Computed values

When a Pt2 Ta1(110) slab (space group I4/mmm) (film thickness 4.8 Å) is calculated with DFT-PBEsol, the work function is 4.86 eV.
When the (010) surface of UCoGe (space group Pnma) (8.7 Å film) is calculated with BEEF-vdW, the work function is 4.02 eV.
We ran DFT-r2SCAN on a C1 N3 Nb2 Zr2(11-20) slab (space group R3m) (film thickness 6.4 Å) and found that its work function is 3.17 eV.
We ran DFT-PBEsol on an Y5 Zn1(110) slab (space group P4/mmm) (film thickness 5.0 Å) and found that its work function is 2.97 eV.